Within HSE06, Sb replacing Ta (site 1 of 2) in ordered TaW0.5Mo0.5S4 (P3m1) (1/6 substitution) is found to have a density of states within about 0.4 eV of the Fermi energy of 0.249 states/eV per atom. KRh2P2 (I4/mmm) was studied in MS-B86bl (remark: doubtful: it includes the strain energy of another functional's geometry), where its formation energy per atom equals -0.7 eV atom⁻¹. P replacing S (site 2 of 3) in NbW3S3Se5 (Pm) (1/6 substitution) was studied in rVV10, where its substitution energy equals 1.7 eV. Within PBEsol, a Sc3RhGaAl2Sn2(010) slab (Amm2) (slab thickness = 17.9 Å) is found to have a density of states within about 0.2 eV of the Fermi energy of 0.417 states/eV per atom. Pd3Au4AgSn8 (P-3m1) was studied in optB88-vdW, where its density of states within about 0.4 eV of the Fermi energy equals 0.383 states/eV per atom. Within r2SCAN, Cr4GeC2P (P-6m2) is found to have a density of states within about 0.4 eV of the Fermi energy of 0.657 states/eV per atom, a spin polarization P close to the Fermi level of 43.24 % and a highest spin magnetic moment among all atomic sites of 2.028 μB. Sc5Cu5O13 (P1) was studied in HSE06, where its highest spin magnetic moment among all atomic sites equals 0.689 μB. Within HISS, the (11-20) surface of Pt2NiSi4 (R-3m) (3.8 Å film) is found to have a calculated band gap E_g of 0.0 eV.